Simulation summary

Formula; Symmetry; System; Theory; Result
Cd4Hg2STe5; #156; -; DFT (PBEsol); lowest optical-branch frequency at the BZ center (negative for an imaginary mode) 15.32 cm-1
TaAu; #123; -; DFT-LDA; "resistivity–mean free path product in the basal plane 6.035 10⁻¹⁶ Ω m²; ρλ figure of merit for c-axis transport 14.42 10⁻¹⁶ Ω m²"
CoNi3V2Si6; #42; -; DFT (PBEsol); bulk modulus B_0 180 GPa
Sn2Se; P63/mmc; -; vdW-DF3-opt1; density of states within about 0.2 eV of the Fermi energy 0.425 states/eV per atom
Zn2LaAs2; P-3m1; -; DFT (PBEsol); bulk modulus B_0 77 GPa
Ag2GeS3; Cc; +0.5% biaxial strain in the (010) plane; hybrid DFT (HSE06); lowest optical-branch frequency at the BZ center (negative for an imaginary mode) 25.92 cm-1
MoPt5; #189; -; DFT-LDA; V/N 15 Å³ per atom
Ba2Sr2Ag; #123; in the unit cell of Ba2Sr2Cu; hybrid DFT (HSE06); calculated electronic band gap 0.0 eV